DFT results

amorphous phase of InGaZnO4 (270 K/ps quench), O atom (neighbours Ga at 1.86 Å (which has 4 O), Ga at 1.93 Å (3 O), Zn at 2.06 Å (5 O), In at 2.51 Å (5 O); 2.58 Å from the defect) at an O vacancy holding one H (charge +1; as H on metal; the missing O was bonded to 2 In, 1 Ga and 1 Zn; nearest metals Ga at 1.8 Å, Zn at 2.2 Å, In at 2.6 Å, In at 2.8 Å and Ga at 3.3 Å)
functional: HSE06 ΔSCF on r2SCAN geometries
remark: not checked against measurements; a learned potential made the glass; without the cell's charged background, about 0.2 eV higher per unit of positive charge
O 1s BE shift vs. mean O BE of the defect-free film: 0.40 eV